First-principles data

crystal, case, theory, remark, E_diss at 0 K [eV]
the gas-phase dissociation ScH(vinyl)2⁺ (rearranged) → Sc(vinyl)2 + H⁺, -, ωB97M-V//ωB97X-D3(BJ), not checked against measurements, 10.79
reaction Ni(CO)(PF3)⁺(g) → Ni(PF3)(g) + CO⁺(g), -, ωB97M-V//ωB97X-D3(BJ), not checked against measurements; the double hybrid and the other functionals disagree, 8.70
the gas-phase dissociation Zn(OH)(dmap)⁻ → Zn(dmap) + OH⁻, dmap: 1-dimethylamino-2-propoxo, ωB97M-V//ωB97X-D3(BJ), not checked against measurements; the ion is at best metastable; a dipole-bound anion wouldn't show in this basis, 2.45
the gas-phase dissociation RhCp(CO)(PH3)⁺ → Rh(CO)(PH3) + Cp⁺, -, ωB97M-V//ωB97X-D3(BJ), not checked against measurements, 5.07
gas-phase dissociation WOCl4(PMe3)⁻ → WOCl3(PMe3) + Cl⁻, -, ωB97M-V//ωB97X-D3(BJ), not checked against measurements, 1.93
gas-phase dissociation ZnEt(CF3)⁻ → ZnEt + CF3⁻, -, ωB97M-V//ωB97X-D3(BJ), not checked against measurements, 1.60
the gas-phase dissociation GaF3(SMe2)⁺ (in loosely held pieces) → GaF2(SMe2) + F⁺, -, ωB97M-V//ωB97X-D3(BJ), not checked against measurements, 13.35
gas-phase dissociation ZnEt(NHMe)⁻ → Zn(NHMe) + C2H5⁻, -, ωB97M-V//ωB97X-D3(BJ), not checked against measurements; the ion is at best metastable, 2.83
NH2⁻ + RuF2 fragmentation channel of gas-phase RuF2(NH2)⁻, -, ωB97M-V//ωB97X-D3(BJ), not checked against measurements, 3.48
TaOF⁻ + F dissociation channel of isolated TaOF2⁻, -, ωB97M-V//ωB97X-D3(BJ), not checked against measurements, 6.82
the gas-phase dissociation TiCl3(O2CH)⁻ → TiCl2(O2CH) + Cl⁻, -, ωB97M-V//ωB97X-D3(BJ), not checked against measurements, 2.50
gas-phase dissociation HfCl3(OMe)⁺ → HfCl2(OMe)⁺ + Cl, -, ωB97M-V//ωB97X-D3(BJ), not checked against measurements, 1.81
gas-phase dissociation Ti(NMe2)2(OH)⁻ → Ti(NMe2)(OH) + NMe2⁻, -, ωB97M-V//ωB97X-D3(BJ), not checked against measurements; a ground state's spin is unsure; spin-contaminated, 3.06
gas-phase dissociation ZnEt2⁺ → ZnEt⁺ + C2H5, -, ωB97M-V//ωB97X-D3(BJ), not checked against measurements, 1.59
gas-phase dissociation BCl2(NH3)⁻ (in loosely held pieces) → BCl(NH3)⁻ (as loosely held pieces) + Cl, -, ωB97M-V//ωB97X-D3(BJ), not checked against measurements, 4.94
the gas-phase dissociation SnOCl⁻ → SnO⁻ + Cl, -, ωB97M-V//ωB97X-D3(BJ), not checked against measurements, 4.53
the gas-phase dissociation Ge(CH2tBu)Cl3⁺ → GeCl3⁺ + CH2tBu, -, ωB97M-V//ωB97X-D3(BJ), not checked against measurements; the ion is at best metastable, 1.91
gas-phase dissociation Ti(CH2SiMe3)Cl3⁺ → Ti(CH2SiMe3)Cl2 + Cl⁺, -, ωB97M-V//ωB97X-D3(BJ), not checked against measurements; the ion is at best metastable, 7.83
gas-phase dissociation WOF4(OMe2)⁺ (in loosely held pieces) → WOF3(OMe2)⁺ + F, -, ωB97M-V//ωB97X-D3(BJ), not checked against measurements, 2.11
MgCl⁻ + Br dissociation channel of isolated MgClBr⁻, -, ωB97M-V//ωB97X-D3(BJ), not checked against measurements, 3.49
gas-phase dissociation SiHEt2⁺ → SiEt2⁺ + H, -, ωB97M-V//ωB97X-D3(BJ), not checked against measurements, 3.86
the gas-phase dissociation TiMe⁺ → Ti⁺ + CH3, -, ωB97M-V//ωB97X-D3(BJ), "not checked against measurements; unsure, as CCSD(T) disagrees", 2.45
gas-phase dissociation HfMe⁺ → Hf + CH3⁺, -, ωB97M-V//ωB97X-D3(BJ), not checked against measurements; spin-contaminated; an atom's spin-orbit lowering may be too small, 6.34
gas-phase dissociation SiBr(OMe)2⁺ → SiBr(OMe) + OCH3⁺ (rearranged), -, ωB97M-V//ωB97X-D3(BJ), not checked against measurements, 3.33